Calculated properties

Task: estimate the LDA result for WMoSe<sub>4</sub> [P-6m2] (biaxial ε<sub>∥</sub> = +2.4%, (0001) plane).
Answer: lowest zone-centre optic mode frequency (negative when imaginary) 25.85 1/cm

Q: What does PET-OMAD-S (machine-learned potential) give for InS [I4/mcm]?
A: The lowest zone-centre optic mode frequency (negative when imaginary) is -45.39 1/cm.

Task: estimate the GFN1-xTB (tight binding) result for In<sub>2</sub>PAs [P-4m2].
Answer: lowest zone-centre optic mode frequency (negative when imaginary) 33.31 1/cm

Task: estimate the PET-MAD-S 1.6 (machine-learned potential) result for K2PbSnH6 [P4/mmm].
Answer: lowest zone-centre optic mode frequency (negative when imaginary) -1006 1/cm

Task: estimate the WC result for AuZn<sub>3</sub> [P-6m2].
Answer: lowest zone-centre optic mode frequency (negative when imaginary) 63.54 1/cm

Task: estimate the PBE result for rutile IrO<sub>2</sub> (+1.5% equibiaxial strain in (110), other strain components zero).
Answer: lowest zone-centre optic mode frequency (negative when imaginary) 166.7 1/cm

Q: What does PBEsol give for ThSi [P6<sub>3</sub>/mmc] (uniaxial [0001] strain of -3%)?
A: The lowest zone-centre optic mode frequency (negative when imaginary) is -47.84 1/cm.

Q: What does PET-OMAD-S (machine-learned potential) give for Al<sub>6</sub>P<sub>3</sub>As<sub>2</sub>Sb [P3m1]?
A: The lowest zone-centre optic mode frequency (negative when imaginary) is 41.64 1/cm.

Task: estimate the PBEsol result for CsCl-type RuSi (shear strain of +2.4% between the [001] and [110] directions).
Answer: lowest zone-centre optic mode frequency (negative when imaginary) 210.3 1/cm

Q: What does PET-OMat-S+D3(BJ) (machine-learned potential) give for Zn2SSe [P3m1]?
A: The lowest zone-centre optic mode frequency (negative when imaginary) is 43.42 1/cm.

Task: estimate the MACE-MPA-0+D3(BJ) (machine-learned potential) result for K<sub>2</sub>ClBr [R-3m] (biaxial ε<sub>∥</sub> = -1%, (0001) plane).
Answer: lowest zone-centre optic mode frequency (negative when imaginary) 84.61 1/cm

Task: estimate the MACE-MPA-0 (machine-learned potential) result for Ir<sub>7</sub>GeSi [P3m1].
Answer: lowest zone-centre optic mode frequency (negative when imaginary) 59.25 1/cm

Task: estimate the PBE result for TiRuO<sub>4</sub> [P-42<sub>1</sub>m] (uniaxial [001] strain of +0.5%).
Answer: lowest zone-centre optic mode frequency (negative when imaginary) 90.70 1/cm

Q: What does PET-OMat-S (machine-learned potential) give for SrPtSb [P-6m2]?
A: The lowest zone-centre optic mode frequency (negative when imaginary) is 42.12 1/cm.

Task: estimate the PBE result for WO<sub>3</sub> [Pm-3m] (uniaxial [110] strain of -0.5%).
Answer: lowest zone-centre optic mode frequency (negative when imaginary) -281.8 1/cm

Q: What does WC give for a sheet of TaS<sub>2</sub>?
A: The lowest zone-centre optic mode frequency (negative when imaginary) is 224.3 1/cm.

Q: What does SevenNet-0 (machine-learned potential) give for a sheet of MoSeTe (strained +3% along both in-plane axes)?
A: The lowest zone-centre optic mode frequency (negative when imaginary) is 90.62 1/cm.

Task: estimate the r2SCAN+rVV10 result for La<sub>2</sub>PbSnO<sub>6</sub> [R-3].
Answer: lowest zone-centre optic mode frequency (negative when imaginary) 82.85 1/cm

Q: What does PBE give for K<sub>2</sub>PdC<sub>2</sub> [P-3m1] (uniaxial [0001] strain of -1.2%)?
A: The lowest zone-centre optic mode frequency (negative when imaginary) is 53.02 1/cm.

Task: estimate the AM05+U result for Ag<sub>3</sub>NbS<sub>4</sub> [P-43m].
Answer: lowest zone-centre optic mode frequency (negative when imaginary) 52.66 1/cm

Q: What does SevenNet-l3i5 (machine-learned potential) give for a sheet of GeTe (remark: doubtful: it relaxed to a cell whose proportions differ from the given one's by over 8%)?
A: The lowest zone-centre optic mode frequency (negative when imaginary) is 53.52 1/cm.

Task: estimate the MACE-MPA-0 (machine-learned potential) result for InGa<sub>3</sub>P<sub>2</sub>Sb<sub>2</sub> [Pm].
Answer: lowest zone-centre optic mode frequency (negative when imaginary) 41.58 1/cm

Task: estimate the MACE-MPA-0 (machine-learned potential) result for zinc blende CuCl [F-43m] (+2% [001] uniaxial strain, lateral dimensions fixed).
Answer: lowest zone-centre optic mode frequency (negative when imaginary) 131.5 1/cm

Q: What does SevenNet-l3i5 (machine-learned potential) give for LiInTe<sub>2</sub> [R-3m]?
A: The lowest zone-centre optic mode frequency (negative when imaginary) is 31.33 1/cm.

Q: What does PBE give for B20 MnSi?
A: The lowest zone-centre optic mode frequency (negative when imaginary) is 207.9 1/cm.

Q: What does SevenNet-0 (machine-learned potential) give for Mg<sub>2</sub>Cu<sub>3</sub>O<sub>5</sub> [R3m]?
A: The lowest zone-centre optic mode frequency (negative when imaginary) is 41.07 1/cm.

Q: What does PBEsol give for beta-MoGe2 [I4/mmm] (+0.5% biaxial strain in the (001) plane)?
A: The lowest zone-centre optic mode frequency (negative when imaginary) is 189.1 1/cm.

Q: What does MEAM (force field) give for hcp Cu [P6<sub>3</sub>/mmc] (biaxial ε<sub>∥</sub> = +1.6%, (0001) plane)?
A: The lowest zone-centre optic mode frequency (negative when imaginary) is 116.3 1/cm.

Q: What does PBE give for Li2BiNbO6 [R-3]?
A: The lowest zone-centre optic mode frequency (negative when imaginary) is 112.7 1/cm.

Task: estimate the PBE result for hexagonal LaCl<sub>3</sub> [P6<sub>3</sub>/m] (biaxial ε<sub>∥</sub> = -1.6%, (0001) plane).
Answer: lowest zone-centre optic mode frequency (negative when imaginary) 75.94 1/cm, average high-frequency dielectric constant 3.793, long-wavelength index of refraction (isotropic average) 1.948 and birefringence Δn (n<sub>e</sub> − n<sub>o</sub>) 0.086
In the lab, unstrained LaCl3 (hexagonal, P63/m) shows an electronic permittivity of 3.71 (single crystal, along c, IR reststrahlen reflection fit) and a refractive index of 1.9.

Task: estimate the PBE result for CuBaF<sub>3</sub> [Pm-3m].
Answer: lowest zone-centre optic mode frequency (negative when imaginary) -105.9 1/cm

Task: estimate the LDA result for 3R-CuInO<sub>2</sub> (uniaxial [0001] strain of -3%).
Answer: lowest zone-centre optic mode frequency (negative when imaginary) 127.4 1/cm